Simulation summary

r2SCAN+rVV10 gives Ni2SbTe (No. 187) a surface energy of the lowest termination of the easiest face of 0.17 J/m² and a work function of the lowest termination of the easiest face of 4.72 eV.
r2SCAN meta-GGA predicts that HfSb (No. 198) has a surface energy of the lowest termination of the easiest face of 1.10 J/m².
r2SCAN meta-GGA predicts that Sc2Hf3N4 (P-3m1) has a surface energy of the lowest termination of the easiest face of 1.59 J/m² and a work function of the lowest termination of the easiest face of 2.90 eV.
r2SCAN+rVV10 predicts that GdRhZn (No. 62) has a surface energy of the lowest termination of the easiest face of 1.39 J/m².
r2SCAN meta-GGA gives HfZr2N (No. 36) a surface energy of the lowest termination of the easiest face of 1.74 J/m² and a work function of the lowest termination of the easiest face of 3.33 eV.
r2SCAN meta-GGA gives GdNiSb2 (P4/nmm) a surface energy of the lowest termination of the easiest face of 0.76 J/m².
r2SCAN meta-GGA predicts that ScAlSi (Cmcm) has a surface energy of the lowest termination of the easiest face of 1.11 J/m² and a work function of the lowest termination of the easiest face of 4.15 eV.
r2SCAN meta-GGA predicts that Y5In2O2 (No. 74) has a surface energy of the lowest termination of the easiest face of 0.81 J/m² and a work function of the lowest termination of the easiest face of 2.99 eV.
r2SCAN meta-GGA gives Ni3Sn-type lanthanum trialuminide (No. 194) a surface energy of the lowest termination of the easiest face of 1.02 J/m² and a work function of the lowest termination of the easiest face of 2.78 eV.